First-principles data

TlBiS2 (space group R-3m, rhombohedral); HSE06 with spin-orbit coupling; E_g,dir − E_g (HSE06+SOC): 0.00 eV; HSE06 band gap reduction due to spin-orbit coupling: 0.56 eV
NiHf3S6 (space group R3); HSE06 with spin-orbit coupling; E_g,dir − E_g (HSE06+SOC): 0.32 eV; HSE06 band gap reduction due to spin-orbit coupling: 0.01 eV
SrMgCdP2 (space group P21/m, monoclinic); HSE06 with spin-orbit coupling; E_g,dir − E_g (HSE06+SOC): 0.10 eV; HSE06 band gap reduction due to spin-orbit coupling: 0.01 eV
BaSnAs2 (space group I-42d, tetragonal); HSE06 with spin-orbit coupling; E_g,dir − E_g (HSE06+SOC): 0.03 eV; HSE06 band gap reduction due to spin-orbit coupling: 0.02 eV
InSeS (space group P21/c); HSE06 with spin-orbit coupling; E_g,dir − E_g (HSE06+SOC): 0.31 eV; HSE06 band gap reduction due to spin-orbit coupling: 0.04 eV
PbBi2S4 (space group R-3m); HSE06 with spin-orbit coupling; E_g,dir − E_g (HSE06+SOC): 0.00 eV; HSE06 band gap reduction due to spin-orbit coupling: 0.63 eV
AgAu2TaTe4 (space group Pma2, orthorhombic); HSE06 with spin-orbit coupling; E_g,dir − E_g (HSE06+SOC): 0.00 eV; HSE06 band gap reduction due to spin-orbit coupling: 0.16 eV
PbHfS3 (space group Pnma, orthorhombic); HSE06 with spin-orbit coupling; E_g,dir − E_g (HSE06+SOC): 0.15 eV; HSE06 band gap reduction due to spin-orbit coupling: 0.16 eV
BaPb2S3 (space group Immm); HSE06 with spin-orbit coupling; E_g,dir − E_g (HSE06+SOC): 0.00 eV; HSE06 band gap reduction due to spin-orbit coupling: 0.69 eV
CuHgBeGaTe4 (space group I-4, tetragonal); HSE06 with spin-orbit coupling; E_g,dir − E_g (HSE06+SOC): 0.04 eV; HSE06 band gap reduction due to spin-orbit coupling: 0.27 eV
NaCaSbTe3 (space group Cm, monoclinic); HSE06 with spin-orbit coupling; E_g,dir − E_g (HSE06+SOC): 0.32 eV; HSE06 band gap reduction due to spin-orbit coupling: 0.12 eV
LiIn5Se4S4 (space group F-43m, cubic); HSE06 with spin-orbit coupling; E_g,dir − E_g (HSE06+SOC): 0.03 eV; HSE06 band gap reduction due to spin-orbit coupling: 0.06 eV
CsTlSn2O3 (space group P213, cubic); HSE06 with spin-orbit coupling; E_g,dir − E_g (HSE06+SOC): 0.14 eV; HSE06 band gap reduction due to spin-orbit coupling: 0.10 eV
BaAg2SiSe4 (space group Ama2); HSE06 with spin-orbit coupling; E_g,dir − E_g (HSE06+SOC): 0.29 eV; HSE06 band gap reduction due to spin-orbit coupling: 0.01 eV
NaBiS2 (space group R-3m, rhombohedral); HSE06 with spin-orbit coupling; E_g,dir − E_g (HSE06+SOC): 0.08 eV; HSE06 band gap reduction due to spin-orbit coupling: 0.65 eV
SrAg2GeSe4 (space group I222, orthorhombic); HSE06 with spin-orbit coupling; E_g,dir − E_g (HSE06+SOC): 0.04 eV; HSE06 band gap reduction due to spin-orbit coupling: 0.00 eV